Relaxed structures from a DFT study of Y on Zr's site next to interstitial H in ZrSiO4 (I41/amd)

They can include metastable forms and reference structures, such as a clean host or a free molecule. Learned potentials proposed many of the starting structures, and made any amorphous part.

A periodic cell (HO120Si30YZr29), relaxed in HSE06:
181
Lattice="-9.9233 3.3078 -8.9489 3.3078 9.9233 8.9489 9.9233 -3.3078 -8.9489" pbc="T T T"
O -0.002 1.09 -16.005
O 1.256 3.306 -14.396
O 1.208 -0.039 -13.83
Zr 3.294 0.004 -13.424
Si 0 3.304 -13.384
O -3.336 2.089 -12.993
O 3.324 2.083 -12.997
O 0 2.083 -12.315
O 0.002 4.525 -12.315
Si -3.316 3.315 -11.932
Si 3.308 3.302 -11.932
O 2.088 -0.006 -11.518
O 4.524 0.015 -11.497
O 2.094 6.606 -11.518
O -4.528 3.323 -10.854
O -2.098 3.316 -10.861
O 2.095 3.306 -10.857
O 4.523 3.29 -10.853
Si 3.295 -0.002 -10.438
Zr -6.62 3.31 -10.44
Zr -0.003 3.308 -10.434
Si 3.308 6.601 -10.444
O 6.57 -1.217 -10.033
O -0.003 1.213 -10.012
O -0.001 5.401 -10.014
O 3.279 1.214 -9.37
O -3.316 1.252 -9.371
O -3.285 5.413 -9.377
O 3.314 5.382 -9.376
O 3.303 7.81 -9.367
Zr -3.314 3.339 -8.957
Si 6.562 -0.022 -8.941
Zr 3.303 3.294 -8.949
Si 0.005 6.617 -8.947
Zr 3.308 9.887 -8.935
O -7.827 3.288 -8.538
O -5.401 3.32 -8.527
O -1.221 3.312 -8.529
O 1.213 3.309 -8.529
O 5.41 3.292 -8.539
O 1.199 -0.008 -7.869
O 5.327 0.019 -7.907
O -1.206 6.624 -7.868
O 1.218 6.606 -7.873
O 5.401 6.611 -7.875
O 7.738 -0.034 -7.848
Zr 3.284 -0.005 -7.453
Si -6.619 3.308 -7.458
Si -0.004 3.31 -7.462
Si 6.623 3.306 -7.461
Zr -3.294 6.63 -7.454
Zr 3.307 6.581 -7.46
O -3.321 2.122 -7.041
O 3.3 2.083 -7.037
O -3.312 4.544 -7.043
O 3.316 4.503 -7.043
O 3.302 8.62 -7.015
O 6.601 -2.102 -6.375
O -0.003 2.095 -6.387
O 6.618 2.094 -6.386
O -6.626 4.521 -6.383
O -0.002 4.522 -6.384
O 6.621 4.525 -6.393
O 0.004 8.704 -6.383
Zr 6.617 -0.002 -5.96
Si -3.319 3.335 -5.97
Si 3.31 3.295 -5.964
Zr -6.622 6.618 -5.969
Zr 0.002 6.619 -5.961
Zr 6.611 6.617 -5.965
Si 3.302 9.847 -5.958
O 4.518 0.001 -5.551
O 2.086 -0.007 -5.543
O -4.522 6.613 -5.544
O -2.088 6.622 -5.536
O 2.087 6.579 -5.539
O 4.525 6.591 -5.538
O 8.666 -0.002 -5.443
O -4.53 3.32 -4.891
O -2.101 3.324 -4.909
O 2.094 3.305 -4.893
O 4.527 3.303 -4.892
O 8.716 3.315 -4.91
O -2.095 9.915 -4.889
O 2.089 9.888 -4.879
Si 3.307 0 -4.475
Zr -0.001 3.303 -4.509
Zr 6.627 3.307 -4.482
Si -3.311 6.616 -4.47
Si 3.305 6.6 -4.472
Zr -0.002 9.926 -4.474
O 0.024 1.208 -4.057
O 6.592 1.225 -4.051
O 6.624 5.402 -4.062
O 0.016 7.828 -4.053
O 6.619 7.834 -4.055
O -0.023 5.39 -4.036
O -6.59 7.833 -4.045
O -3.322 1.218 -3.401
O 3.301 1.216 -3.403
O -3.301 5.404 -3.389
O 3.305 5.391 -3.394
O 9.922 5.402 -3.409
O -3.322 7.835 -3.398
O 3.298 7.816 -3.396
Zr -3.327 3.296 -3.002
Zr 3.331 3.305 -2.982
Zr 9.929 3.304 -2.987
Si -0.005 6.617 -2.976
Si 6.62 6.616 -2.986
Zr -3.313 9.933 -2.986
Zr 3.304 9.92 -2.977
O -1.232 3.189 -2.631
O 1.224 3.335 -2.565
O 5.413 3.32 -2.568
O 7.841 3.315 -2.578
O -5.399 9.924 -2.565
O -1.222 9.929 -2.562
O 1.211 9.941 -2.561
O 1.219 -0.034 -1.919
O 1.201 6.604 -1.885
O 5.403 6.613 -1.916
O 7.833 6.615 -1.911
O -1.223 6.673 -1.905
Si -0.02 3.17 -1.579
Si 6.632 3.321 -1.498
Zr -3.323 6.646 -1.497
Zr 3.32 6.611 -1.497
Zr 9.923 6.609 -1.493
Si -0.006 9.97 -1.498
O 3.328 2.097 -1.081
O -3.18 4.518 -1.057
O 3.336 4.524 -1.082
O 9.926 4.521 -1.076
O -3.312 8.715 -1.071
O 3.295 8.706 -1.071
O -3.305 11.141 -1.076
H -1.296 4.649 -0.673
O -0.321 4.529 -0.605
O 0.038 2.033 -0.48
O 6.636 4.535 -0.426
O 6.593 8.702 -0.424
O 0.003 8.761 -0.41
Si 3.357 3.312 -0.001
Zr 6.62 6.618 -0.001
Zr 0.024 6.753 0.022
Si -3.309 9.932 0.002
Si 3.295 9.921 0.003
O -2.082 6.63 0.411
O 2.101 6.62 0.411
O 4.526 6.613 0.414
O 8.706 6.615 0.421
O 11.131 6.606 0.412
O 2.165 3.348 1.072
O 4.579 3.304 1.059
O -2.092 9.935 1.071
O 2.08 9.933 1.076
Y -0.003 3.267 1.55
Si 3.316 6.614 1.491
Si 9.922 6.613 1.493
Zr -0.005 9.983 1.504
O 0.013 5.514 1.826
O 6.617 5.405 1.911
O 6.614 7.83 1.91
O 0.012 7.912 1.925
O 3.324 5.407 2.57
O 3.302 7.833 2.557
O -3.31 12.016 2.565
Si 6.615 6.618 2.985
Si 0.008 6.656 2.963
Zr 3.304 9.917 2.986
O -1.219 9.945 3.401
O 1.215 9.958 3.408
O 1.217 6.623 4.046
O 5.4 6.627 4.057
Zr 3.308 6.608 4.472
Si -0.005 9.929 4.475
O 3.296 8.701 4.882
O 6.622 8.709 5.547
Si 3.309 9.909 5.963
O 2.088 9.912 7.029

A periodic cell (HO120Si30YZr29, charge -2), relaxed in HSE06:
181
Lattice="-9.9233 3.3078 -8.9489 3.3078 9.9233 8.9489 9.9233 -3.3078 -8.9489" pbc="T T T"
O -0.006 1.104 -16.189
Si -0.002 0.137 -14.876
O 1.308 3.465 -14.406
H 0 1.699 -14.228
O 1.237 -0.108 -13.811
Si 0 3.121 -13.469
Zr 3.283 0 -13.415
O -3.308 2.09 -12.992
O 3.303 2.091 -12.991
O 0 4.44 -12.349
O 0 2.081 -12.174
Si -3.32 3.313 -11.929
Si 3.318 3.313 -11.926
O 2.084 -0.005 -11.495
O 4.512 0 -11.507
O 2.097 6.605 -11.516
O -4.534 3.295 -10.85
O 4.535 3.293 -10.852
O -2.117 3.32 -10.843
O 2.115 3.326 -10.84
Si 3.3 0.003 -10.43
Zr -6.619 3.307 -10.44
Zr 0 3.304 -10.449
Si 3.31 6.612 -10.438
O 6.592 -1.22 -10.041
O -0.004 1.203 -9.967
O 6.588 1.21 -10.038
O 0.008 5.396 -10.022
O -3.315 1.218 -9.364
O 3.287 1.219 -9.361
O -3.294 5.402 -9.373
O 3.32 5.399 -9.371
O 3.301 7.822 -9.36
Si 6.559 -0.008 -8.961
Zr -3.308 3.314 -8.953
Si 0.007 6.615 -8.954
Zr 3.305 3.324 -8.945
O -7.807 3.276 -8.56
O -5.392 3.324 -8.521
O -1.224 3.312 -8.519
O 1.219 3.315 -8.518
O 5.397 3.313 -8.531
O 1.206 -0.023 -7.853
O 5.329 -0.006 -7.909
O 7.731 0.004 -7.872
O -1.206 6.606 -7.877
O 1.218 6.618 -7.874
O 5.4 6.627 -7.872
Si -6.618 3.304 -7.459
Si -0.003 3.308 -7.459
Si 6.611 3.317 -7.459
Zr -3.295 6.617 -7.453
Zr 3.298 0.007 -7.446
Zr 3.309 6.686 -7.435
O -3.319 2.1 -7.04
O 3.309 2.105 -7.037
O -3.307 4.528 -7.038
O 3.315 4.545 -7.038
O 3.307 8.711 -6.97
O 6.641 -2.104 -6.383
O -0.003 2.091 -6.388
O 6.584 2.111 -6.381
O -6.643 4.513 -6.379
O -0.004 4.523 -6.383
O 6.621 4.534 -6.388
O -0.018 8.699 -6.396
Zr 6.646 0.013 -5.975
Si -3.318 3.313 -5.968
Si 3.311 3.328 -5.973
Zr -6.646 6.627 -5.97
Zr 0.004 6.621 -5.966
Zr 6.615 6.621 -5.962
O 4.52 -0.004 -5.554
O -4.52 6.612 -5.552
O 2.088 0.002 -5.536
O 8.614 0.156 -5.458
O -2.088 6.618 -5.543
O 2.088 6.612 -5.532
O 4.53 6.609 -5.53
O -4.529 3.311 -4.891
O -2.098 3.305 -4.906
O 2.092 3.311 -4.908
O 4.521 3.323 -4.89
O 8.708 3.307 -4.896
O 2.068 9.815 -4.861
O -2.089 9.923 -4.893
Si 3.315 -0.001 -4.476
Zr -0.001 3.312 -4.486
Zr 6.617 3.3 -4.474
Si -3.312 6.617 -4.477
Si 3.309 6.616 -4.467
Zr 0.019 9.923 -4.472
O 0.001 1.214 -4.06
O -0.002 5.408 -4.061
O 6.62 5.396 -4.054
O -0.013 7.832 -4.062
O 6.624 7.826 -4.051
O 6.546 1.233 -4.031
O -6.546 7.85 -4.027
O -3.315 1.205 -3.402
O 3.311 1.216 -3.407
O -3.306 5.4 -3.406
O 3.305 5.391 -3.405
O 9.91 5.376 -3.41
O -3.313 7.833 -3.404
O 3.314 7.806 -3.369
Zr 9.926 3.215 -3.007
Zr -3.314 3.301 -2.99
Zr 3.308 3.306 -2.992
Si -0.005 6.622 -2.985
Si 6.617 6.61 -2.982
Zr -3.305 9.925 -2.984
Zr 3.304 9.905 -2.956
O -1.223 3.325 -2.613
O 1.219 3.325 -2.612
O 5.406 3.327 -2.56
O 7.836 3.29 -2.574
O -5.395 9.947 -2.559
O -1.219 9.919 -2.56
O 1.212 9.916 -2.542
O 1.229 -0.034 -1.943
O -1.226 6.64 -1.924
O 1.218 6.639 -1.923
O 5.402 6.607 -1.91
O 7.829 6.614 -1.907
Si -0.002 3.316 -1.536
Si 6.628 3.31 -1.495
Zr -3.309 6.611 -1.493
Zr 3.305 6.605 -1.493
Zr 9.926 6.592 -1.503
Si -0.008 9.922 -1.482
O 3.332 2.093 -1.09
O 3.331 4.519 -1.087
O 9.914 4.51 -1.084
O -3.32 8.709 -1.072
O 3.308 8.696 -1.056
O -3.295 11.134 -1.076
O 0 2.05 -0.563
O -0.002 4.574 -0.528
O 6.648 4.529 -0.426
O -0.01 8.711 -0.409
O 6.596 8.704 -0.418
Si 3.365 3.304 -0.008
Zr -0.001 6.608 0.001
Zr 6.619 6.618 0
Si -3.312 9.924 0.001
Si 3.301 9.906 0.023
O -2.104 6.627 0.41
O 2.103 6.621 0.411
O 4.529 6.611 0.418
O 8.696 6.626 0.424
O 11.112 6.58 0.384
O 4.597 3.308 1.038
O 2.193 3.309 1.08
O -2.097 9.924 1.072
O 2.084 9.907 1.092
Y 0 3.318 1.477
Si 3.313 6.617 1.489
Si 9.924 6.61 1.484
Zr -0.007 9.936 1.496
O 6.621 5.403 1.912
O 0.001 5.513 1.855
O 6.607 7.831 1.912
O -0.002 7.902 1.943
O 3.34 5.413 2.57
O 3.304 7.832 2.561
O -3.291 12.009 2.559
Si 6.619 6.618 2.985
Si 0.001 6.655 2.978
Zr 3.3 9.919 2.991
O -1.222 9.936 3.406
O 1.213 9.938 3.413
O 1.217 6.618 4.055
O 5.406 6.625 4.06
Zr 3.309 6.607 4.475
Si -0.007 9.907 4.48
O 3.306 8.705 4.876
O 6.628 8.706 5.544
Si 3.308 9.916 5.956
O 2.08 9.889 7.006
Zr 3.305 9.919 8.933

A periodic cell (HO120Si30YZr29), relaxed in DD-r2SCAN (25.7% exact exchange):
181
Lattice="-9.8774 3.2925 -8.9279 3.2925 9.8774 8.9279 9.8774 -3.2925 -8.9279" pbc="T T T"
O -0.001 1.084 -15.962
O 1.252 3.289 -14.358
O 1.204 -0.041 -13.802
Zr 3.279 0.002 -13.392
Si 0.001 3.287 -13.354
O -3.32 2.077 -12.957
O 3.309 2.07 -12.962
O 0.001 2.071 -12.292
O 0.003 4.503 -12.292
Si -3.3 3.298 -11.904
Si 3.293 3.285 -11.905
O 2.077 -0.008 -11.485
O 4.504 0.014 -11.465
O 2.084 6.573 -11.485
O -4.507 3.306 -10.833
O -2.086 3.298 -10.841
O 2.084 3.289 -10.837
O 4.503 3.273 -10.833
Si 3.279 -0.004 -10.414
Zr -6.588 3.293 -10.415
Zr -0.002 3.291 -10.41
Si 3.294 6.569 -10.419
O 6.539 -1.215 -10.005
O -0.003 1.207 -9.983
O 0 5.373 -9.985
O -3.301 1.245 -9.353
O 3.263 1.207 -9.352
O -3.268 5.386 -9.36
O 3.299 5.354 -9.359
O 3.288 7.773 -9.349
Si 6.531 -0.023 -8.921
Zr -3.298 3.322 -8.935
Zr 3.289 3.276 -8.928
Si 0.006 6.584 -8.926
Zr 3.294 9.84 -8.913
O -7.791 3.27 -8.512
O -5.374 3.303 -8.502
O -1.216 3.295 -8.504
O 1.21 3.291 -8.504
O 5.384 3.275 -8.514
O 1.194 -0.01 -7.856
O 5.303 0.016 -7.893
O -1.2 6.591 -7.855
O 1.215 6.573 -7.859
O 5.376 6.579 -7.861
O 7.704 -0.032 -7.838
Zr 3.269 -0.007 -7.434
Si -6.588 3.291 -7.44
Si -0.003 3.292 -7.444
Si 6.593 3.288 -7.444
Zr 3.293 6.548 -7.442
Zr -3.277 6.597 -7.436
O -3.305 2.11 -7.019
O 3.285 2.07 -7.015
O -3.295 4.523 -7.021
O 3.301 4.481 -7.021
O 3.287 8.578 -6.993
O 6.571 -2.092 -6.365
O -0.002 2.082 -6.377
O 6.587 2.082 -6.376
O -6.595 4.5 -6.373
O -0.001 4.5 -6.374
O 6.592 4.503 -6.384
O 0.005 8.661 -6.373
Si -3.303 3.318 -5.955
Zr -6.59 6.586 -5.956
Zr 6.582 6.585 -5.951
Zr 6.587 -0.003 -5.947
Si 3.296 3.277 -5.949
Zr 0.004 6.586 -5.947
Si 3.287 9.8 -5.943
O 2.076 -0.009 -5.524
O 4.498 -0.001 -5.532
O 2.077 6.546 -5.521
O -4.501 6.581 -5.526
O -2.076 6.59 -5.517
O 4.506 6.559 -5.52
O 8.625 -0.004 -5.426
O -4.509 3.303 -4.884
O -2.089 3.306 -4.901
O 2.084 3.288 -4.886
O 4.508 3.286 -4.885
O 8.675 3.298 -4.902
O 2.079 9.841 -4.873
O -2.083 9.867 -4.882
Si 3.293 -0.002 -4.465
Zr 0 3.286 -4.497
Zr 6.597 3.29 -4.471
Si -3.295 6.584 -4.46
Si 3.291 6.568 -4.462
Zr -0.001 9.879 -4.463
O 0.025 1.203 -4.041
O 6.562 1.219 -4.036
O -0.023 5.362 -4.021
O 6.594 5.374 -4.047
O -6.559 7.796 -4.031
O 0.018 7.791 -4.038
O 6.59 7.797 -4.04
O -3.305 1.211 -3.398
O 3.286 1.21 -3.4
O -3.285 5.376 -3.387
O 3.291 5.363 -3.391
O 9.877 5.374 -3.405
O -3.306 7.797 -3.395
O 3.283 7.779 -3.393
Zr -3.312 3.28 -2.994
Zr 3.317 3.287 -2.975
Zr 9.884 3.287 -2.98
Si -0.005 6.584 -2.968
Si 6.591 6.583 -2.979
Zr -3.296 9.885 -2.979
Zr 3.289 9.872 -2.97
O -1.226 3.177 -2.616
O 1.221 3.321 -2.551
O 5.388 3.302 -2.556
O 7.807 3.298 -2.566
O -5.372 9.877 -2.553
O -1.216 9.881 -2.551
O 1.207 9.894 -2.549
O 1.216 -0.035 -1.919
O -1.218 6.638 -1.905
O 1.198 6.57 -1.885
O 5.378 6.581 -1.916
O 7.799 6.583 -1.911
Si -0.018 3.157 -1.572
Si 6.603 3.304 -1.494
Zr -3.307 6.612 -1.494
Zr 3.305 6.579 -1.494
Zr 9.878 6.576 -1.489
Si -0.005 9.921 -1.494
O 3.313 2.085 -1.073
O -3.172 4.496 -1.051
O 3.325 4.503 -1.075
O 9.881 4.499 -1.068
O -3.296 8.671 -1.063
O 3.28 8.662 -1.063
O -3.288 11.089 -1.068
H -1.283 4.628 -0.658
O -0.314 4.509 -0.601
O 0.039 2.022 -0.482
O 6.607 4.513 -0.429
O 0.004 8.717 -0.414
O 6.563 8.659 -0.428
Si 3.343 3.295 -0.002
Zr 6.59 6.586 -0.001
Zr 0.026 6.717 0.023
Si -3.293 9.884 0.002
Si 3.281 9.873 0.004
O -2.071 6.593 0.415
O 2.092 6.586 0.416
O 4.508 6.581 0.419
O 8.666 6.583 0.425
O 11.081 6.574 0.417
O 2.155 3.333 1.063
O 4.56 3.286 1.051
O -2.08 9.887 1.064
O 2.07 9.885 1.068
Y -0.001 3.251 1.545
Si 3.302 6.582 1.488
Si 9.877 6.58 1.49
Zr -0.004 9.935 1.5
O 0.013 5.484 1.829
O 6.587 5.377 1.912
O 6.584 7.793 1.911
O 0.013 7.873 1.925
O 3.288 7.796 2.546
O 3.311 5.379 2.56
O -3.294 11.958 2.554
Si 0.009 6.622 2.958
Si 6.586 6.585 2.978
Zr 3.289 9.87 2.979
O -1.213 9.897 3.399
O 1.211 9.91 3.405
O 1.214 6.59 4.033
O 5.375 6.595 4.043
Zr 3.294 6.575 4.462
Si -0.004 9.882 4.464
O 3.281 8.658 4.876
O 6.593 8.666 5.529
Si 3.295 9.861 5.95
O 2.078 9.865 7.009

A periodic cell (HO120Si30YZr29, charge -2), relaxed in DD-r2SCAN (25.7% exact exchange):
181
Lattice="-9.8774 3.2925 -8.9279 3.2925 9.8774 8.9279 9.8774 -3.2925 -8.9279" pbc="T T T"
O -0.006 1.096 -16.148
Si -0.002 0.133 -14.843
O 1.302 3.454 -14.367
H 0 1.696 -14.197
O 1.231 -0.107 -13.785
Zr 3.269 -0.001 -13.385
Si 0 3.106 -13.438
O -3.292 2.078 -12.958
O 3.287 2.08 -12.956
O 0 4.421 -12.325
O 0 2.07 -12.15
Si -3.305 3.296 -11.902
Si 3.303 3.297 -11.899
O 2.074 -0.006 -11.465
O 4.493 0 -11.475
O 2.086 6.573 -11.484
O -4.514 3.278 -10.83
O -2.106 3.305 -10.823
O 2.104 3.31 -10.821
O 4.515 3.275 -10.832
Si 3.285 0.003 -10.406
Zr -6.588 3.29 -10.416
Zr 0 3.288 -10.425
Si 3.294 6.58 -10.414
O 6.561 -1.217 -10.013
O 6.558 1.204 -10.009
O 0.008 5.369 -9.993
O -0.004 1.199 -9.939
O -3.279 5.375 -9.357
O 3.305 5.372 -9.354
O -3.299 1.213 -9.347
O 3.271 1.214 -9.344
O 3.286 7.785 -9.342
Si 6.53 -0.009 -8.94
Zr -3.293 3.298 -8.932
Zr 3.289 3.307 -8.925
Si 0.007 6.583 -8.933
O -7.772 3.258 -8.535
O -5.366 3.308 -8.496
O -1.22 3.296 -8.494
O 1.214 3.298 -8.493
O 5.37 3.297 -8.506
O 5.304 -0.008 -7.896
O 7.696 0.003 -7.858
O -1.201 6.574 -7.864
O 1.213 6.585 -7.861
O 5.374 6.595 -7.859
O 1.201 -0.023 -7.84
Zr 3.282 0.006 -7.429
Si -6.588 3.288 -7.442
Si -0.003 3.292 -7.441
Si 6.58 3.301 -7.441
Zr -3.279 6.586 -7.436
Zr 3.293 6.651 -7.418
O -3.304 2.088 -7.018
O 3.294 2.093 -7.015
O -3.291 4.507 -7.017
O 3.299 4.523 -7.017
O 3.292 8.667 -6.948
O 6.612 -2.094 -6.373
O -0.003 2.079 -6.378
O 6.552 2.099 -6.371
O -6.613 4.493 -6.369
O -0.004 4.502 -6.373
O 6.59 4.513 -6.379
O -0.019 8.657 -6.386
Zr 6.613 0.012 -5.961
Si -3.303 3.297 -5.954
Si 3.296 3.311 -5.959
Zr -6.613 6.595 -5.957
Zr 0.004 6.589 -5.951
Zr 6.584 6.589 -5.948
O 2.077 0.001 -5.518
O 4.5 -0.006 -5.536
O -4.5 6.58 -5.534
O -2.077 6.587 -5.525
O 2.077 6.579 -5.514
O 4.51 6.576 -5.512
O 8.574 0.16 -5.44
O -4.509 3.295 -4.885
O -2.088 3.288 -4.899
O 2.081 3.295 -4.902
O 4.501 3.308 -4.884
O 8.666 3.291 -4.89
O 2.058 9.77 -4.855
O -2.078 9.877 -4.887
Si 3.299 -0.002 -4.466
Zr -0.002 3.295 -4.475
Zr 6.587 3.284 -4.464
Si -3.297 6.585 -4.467
Si 3.293 6.585 -4.457
Zr 0.018 9.876 -4.462
O 0.001 1.208 -4.045
O 6.512 1.228 -4.016
O -0.003 5.38 -4.046
O 6.59 5.37 -4.04
O -6.513 7.814 -4.013
O -0.013 7.796 -4.048
O 6.593 7.79 -4.036
O -3.3 1.199 -3.399
O 3.296 1.21 -3.404
O 9.863 5.348 -3.407
O -3.291 5.373 -3.404
O 3.289 5.364 -3.402
O -3.298 7.797 -3.401
O 3.299 7.77 -3.367
Zr 9.88 3.199 -3.001
Zr -3.299 3.284 -2.983
Zr 3.293 3.29 -2.985
Si -0.005 6.59 -2.978
Si 6.586 6.579 -2.975
Zr -3.29 9.878 -2.977
Zr 3.289 9.858 -2.951
O -1.218 3.308 -2.601
O 1.214 3.309 -2.6
O 7.8 3.274 -2.563
O 5.38 3.312 -2.548
O -5.369 9.901 -2.548
O -1.214 9.872 -2.549
O 1.207 9.869 -2.532
O 1.224 -0.036 -1.943
O -1.222 6.608 -1.924
O 1.213 6.608 -1.923
O 5.376 6.575 -1.911
O 7.794 6.583 -1.908
Si -0.002 3.3 -1.531
Si 6.597 3.294 -1.491
Zr -3.293 6.579 -1.489
Zr 3.289 6.574 -1.49
Zr 9.88 6.56 -1.499
Si -0.008 9.875 -1.479
O 3.317 2.081 -1.083
O 3.315 4.498 -1.079
O 9.867 4.489 -1.075
O -3.305 8.666 -1.065
O -3.279 11.083 -1.069
O 3.292 8.654 -1.049
O 0 2.038 -0.565
O -0.002 4.551 -0.53
O 6.618 4.508 -0.43
O -0.01 8.669 -0.413
O 6.565 8.662 -0.423
Si 3.348 3.288 -0.008
Zr -0.001 6.576 0.002
Zr 6.588 6.587 0
Si -3.297 9.877 0
Si 3.286 9.86 0.022
O 11.062 6.547 0.388
O -2.094 6.595 0.414
O 2.093 6.59 0.415
O 4.51 6.58 0.422
O 8.655 6.596 0.429
O 4.576 3.292 1.031
O 2.182 3.293 1.073
O -2.086 9.877 1.064
O 2.073 9.861 1.083
Y 0 3.301 1.477
Si 3.298 6.586 1.486
Si 9.879 6.579 1.481
Zr -0.007 9.89 1.492
O 6.59 5.376 1.913
O 0.001 5.486 1.855
O 6.576 7.795 1.913
O -0.002 7.865 1.944
O 3.289 7.797 2.55
O -3.275 11.952 2.548
O 3.326 5.387 2.558
Si 0.001 6.622 2.971
Si 6.589 6.587 2.978
Zr 3.285 9.873 2.984
O -1.217 9.889 3.403
O 1.208 9.891 3.41
O 1.213 6.587 4.04
O 5.38 6.594 4.046
Zr 3.294 6.575 4.464
Si -0.007 9.86 4.47
O 3.291 8.663 4.869
O 6.598 8.663 5.526
Si 3.293 9.868 5.942
O 2.069 9.842 6.984
Zr 3.29 9.872 8.912

A periodic cell (HO120Si30YZr29), relaxed in r2SCAN:
181
Lattice="-9.9343 3.3114 -8.9818 3.3114 9.9343 8.9818 9.9343 -3.3114 -8.9818" pbc="T T T"
O 0 1.094 -16.058
O 1.259 3.309 -14.448
O 1.212 -0.041 -13.885
Zr 3.298 0.003 -13.473
Si 0.001 3.306 -13.435
O -3.339 2.088 -13.036
O 3.327 2.082 -13.041
O 0.002 2.082 -12.367
O 0.003 4.53 -12.367
Si -3.319 3.316 -11.976
Si 3.312 3.304 -11.976
O 2.089 -0.009 -11.555
O 2.095 6.611 -11.555
O 4.531 0.015 -11.534
O -4.534 3.325 -10.898
O -2.097 3.317 -10.906
O 2.096 3.308 -10.901
O 4.531 3.29 -10.898
Si 3.299 -0.004 -10.476
Zr -6.626 3.312 -10.478
Zr -0.002 3.31 -10.473
Si 3.313 6.608 -10.482
O 6.576 -1.223 -10.066
O -0.002 1.215 -10.044
O 0 5.403 -10.047
O 3.282 1.215 -9.408
O -3.32 1.253 -9.409
O -3.287 5.415 -9.416
O 3.319 5.384 -9.415
O 3.307 7.82 -9.405
Si 6.57 -0.024 -8.974
Zr -3.317 3.341 -8.989
Zr 3.308 3.296 -8.982
Si 0.006 6.622 -8.98
Zr 3.313 9.897 -8.967
O -7.837 3.289 -8.564
O -5.404 3.322 -8.554
O -1.223 3.313 -8.556
O 1.218 3.311 -8.556
O 5.414 3.293 -8.565
O 1.203 -0.01 -7.903
O 5.333 0.018 -7.94
O 7.75 -0.037 -7.884
O -1.208 6.629 -7.902
O 1.223 6.611 -7.907
O 5.406 6.617 -7.908
Zr 3.288 -0.007 -7.479
Si -6.626 3.31 -7.485
Si -0.003 3.311 -7.489
Si 6.631 3.307 -7.489
Zr -3.297 6.635 -7.481
Zr 3.312 6.586 -7.487
O -3.324 2.121 -7.062
O 3.303 2.081 -7.058
O -3.314 4.549 -7.064
O 3.32 4.508 -7.063
O 3.306 8.627 -7.036
O 6.608 -2.104 -6.403
O -0.002 2.093 -6.415
O 6.626 2.093 -6.414
O -6.634 4.527 -6.411
O -0.002 4.527 -6.411
O 6.629 4.53 -6.421
O 0.006 8.709 -6.411
Zr 6.626 -0.004 -5.983
Si -3.322 3.337 -5.991
Si 3.315 3.297 -5.985
Zr -6.629 6.624 -5.992
Zr 0.003 6.624 -5.983
Zr 6.62 6.623 -5.987
Si 3.306 9.858 -5.979
O 2.087 -0.01 -5.558
O 4.526 0 -5.566
O -4.528 6.618 -5.56
O -2.088 6.629 -5.551
O 2.088 6.584 -5.555
O 4.533 6.597 -5.554
O 8.675 -0.004 -5.462
O -4.536 3.322 -4.913
O -2.1 3.324 -4.93
O 2.095 3.307 -4.914
O 4.535 3.305 -4.914
O 8.725 3.317 -4.931
O -2.095 9.923 -4.911
O 2.09 9.899 -4.902
Si 3.312 -0.002 -4.492
Zr 0 3.305 -4.524
Zr 6.635 3.309 -4.498
Si -3.314 6.622 -4.487
Si 3.31 6.606 -4.488
Zr -0.001 9.935 -4.49
O 0.027 1.21 -4.067
O 6.601 1.226 -4.061
O 6.632 5.404 -4.072
O -6.597 7.842 -4.056
O 0.019 7.837 -4.063
O 6.629 7.843 -4.064
O -0.024 5.392 -4.046
O -3.325 1.219 -3.418
O 3.305 1.218 -3.42
O -3.303 5.406 -3.406
O 3.31 5.393 -3.411
O 9.934 5.404 -3.425
O -3.326 7.843 -3.415
O 3.302 7.825 -3.413
Zr -3.33 3.299 -3.012
Zr 3.336 3.306 -2.993
Zr 9.941 3.306 -2.998
Si -0.004 6.623 -2.986
Si 6.629 6.621 -2.997
Zr -3.315 9.942 -2.997
Zr 3.308 9.929 -2.988
O -1.233 3.191 -2.633
O 1.23 3.342 -2.566
O 5.419 3.321 -2.572
O 7.852 3.317 -2.582
O -5.402 9.934 -2.569
O -1.224 9.937 -2.566
O 1.215 9.95 -2.565
O 1.224 -0.036 -1.93
O 1.205 6.607 -1.896
O 5.408 6.619 -1.927
O 7.844 6.62 -1.922
O -1.226 6.679 -1.916
Si -0.019 3.174 -1.582
Si 6.64 3.323 -1.503
Zr 3.324 6.617 -1.503
Zr 9.935 6.614 -1.498
Zr -3.326 6.651 -1.502
Si -0.005 9.978 -1.503
O 3.331 2.096 -1.08
O -3.184 4.522 -1.056
O 3.345 4.53 -1.082
O 9.938 4.526 -1.075
O -3.316 8.721 -1.07
O 3.299 8.711 -1.07
O -3.307 11.154 -1.075
H -1.298 4.654 -0.666
O -0.319 4.534 -0.603
O 0.041 2.034 -0.482
O 6.644 4.54 -0.431
O 6.602 8.708 -0.43
O 0.005 8.767 -0.416
Si 3.361 3.314 -0.002
Zr 6.628 6.624 -0.001
Zr 0.026 6.755 0.023
Si -3.312 9.941 0.002
Si 3.3 9.931 0.003
O -2.082 6.634 0.417
O 2.102 6.622 0.418
O 4.535 6.619 0.421
O 8.715 6.62 0.427
O 11.146 6.612 0.419
O 4.586 3.304 1.059
O 2.164 3.353 1.068
O -2.091 9.944 1.071
O 2.081 9.943 1.075
Si 3.321 6.619 1.497
Si 9.934 6.618 1.499
Zr -0.004 9.992 1.509
Y -0.002 3.271 1.553
O 0.012 5.513 1.84
O 6.624 5.407 1.924
O 6.622 7.839 1.922
O 0.014 7.919 1.937
O 3.331 5.409 2.576
O 3.306 7.842 2.562
O -3.312 12.026 2.571
Si 6.624 6.623 2.996
Si 0.009 6.66 2.975
Zr 3.308 9.927 2.997
O -1.221 9.953 3.418
O 1.219 9.967 3.425
O 1.222 6.627 4.058
O 5.405 6.633 4.068
Zr 3.312 6.613 4.489
Si -0.004 9.938 4.491
O 3.299 8.707 4.905
O 6.632 8.715 5.563
Si 3.314 9.918 5.985
O 2.09 9.923 7.051
